DFT results

## tetragonal LaVNiP2 in I-4m2, (100) surface, 7.6 Å slab
r²SCAN results
specific surface energy: 1.2 J/m²

## monoclinic FePt2Ni8 in C2/m, (100) surface, 18.5 Å slab
HISS results
remark: doubtful: it includes the strain energy of another functional's geometry
specific surface energy: 1.2 J/m²